First-principles data

With rev-vdW-DF2//r²SCAN+rVV10, we obtain for the reaction O-GaEt2* + H2O2 → O-GaEt(OEt)* + H2O (oxidant's insertion; following O-H* + GaEt3 → O-GaEt2* + C2H6; the grafted Ga is bonded to one O and one OH of the surface) on α-cristobalite SiO2(101) with 4.9 single silanols per nm² (1.63 nm² cell) (remark: not checked against measurements) an E_ads before reaction (negative = bound) of -0.71 eV, an E(separated products) − E(separated reactants) of -3.45 eV, a final-state energy with the by-product desorbed, referenced to the isolated reactants (best site found) of -3.72 eV, an energy of the adsorbed products relative to the separated reactants, prior to desorption of -3.60 eV and an E_des of the gas-phase product of 0.15 eV.